Task: estimate the LDA (CP2K, unrelaxed, minimal basis) result for the S-substituted (10-13) grain boundary of Ru (small-volume site).
Answer: specific resistance 0.3885 fΩ m²

Q: What does LDA (SIESTA, on a learned potential's structure, single-ζ) give for a Σ19(116) grain boundary in Cu with S in hole 1 and S in hole 2 and its roomy atom taken out and its tight atom taken out?
A: The specific resistance is 0.5913 fΩ m².

Q: What does r²SCAN (CP2K, on a learned potential's structure) give for a Σ5(310) grain boundary in Cu?
A: The specific resistance is 0.1478 fΩ m².

Task: estimate the LDA (CP2K, on a learned potential's structure) result for the Ru (31-40) grain boundary (structure 2).
Answer: specific resistance 0.9531 fΩ m²

Task: estimate the LDA (SIESTA, on a learned potential's structure, single-ζ) result for a Σ13(320) CSL boundary in Mo containing a roomy-site monovacancy and decorated with S both in interstitial void 1 and in place of the tight-site Mo atom.
Answer: specific resistance 0.9916 fΩ m²

Q: What does LDA (SIESTA, unrelaxed, minimal basis) give for a Σ11(332) GB in molybdenum?
A: The specific resistance is 0.5369 fΩ m².

Task: estimate the LDA (SIESTA, on a learned potential's structure, single-ζ) result for a Σ13(510) grain boundary in Cu (second structure) with substitutional C at the tight site.
Answer: specific resistance 0.4002 fΩ m²